DFT results

Os2ThSi2 in I4/mmm, treated as non-magnetic by DFT-r2SCAN => cell volume per atom 17.4 Å³/atom
CoRb2O2 in I4/mmm by r2SCAN+rVV10 => E_form -1.32 eV/atom
Ca2SrF6 in Immm by DD-RSH-CAM with spin-orbit coupling => theoretical bandgap 13.22 eV
NaLi2AlH6 in P-3 by DFT-PBEsol => density 1.20 g/cm³